Crystal	Case	Functional	Remark	Charge state q(E<sub>F</sub> = E<sub>F</sub>,electrode) [e]	Number of electrons donated to the metal gate by the defect, Bader partitioning	Nearest-neighbor distance of the C atom, to Hf [Å]	Carbon Bader charge [e]
C_O substitutional defect in the TiN(001)/m-HfO<sub>2</sub>(010)/TiN(001) heterostructure with 7.5 O/nm² in excess	distance to the outermost electrode plane 9.9 Å, interface 1, in HfO<sub>2</sub> (monoclinic), coordination 3 Hf, sheet density 9.4×10¹³ cm⁻²	HSE06	one site in one model	-1	-0.37	2.060	-1.51